DFT results

Zn diffusion along the Σ13 (31-40)[0001] symmetric tilt grain boundary in hcp Ru | RPBE (remark: the same calculation in r2SCAN missed its lab check) | activation energy for migration of the Zn–vacancy pair on Ru sites along [0001]: 1.69 eV | activation energy for migration of the Zn–vacancy pair on Ru sites along [5-720]: 1.62 eV | diffusion barrier of the Zn interstitial or interstitialcy along [0001]: 1.13 eV | diffusion barrier of the Zn interstitial or interstitialcy along [5-720]: 1.79 eV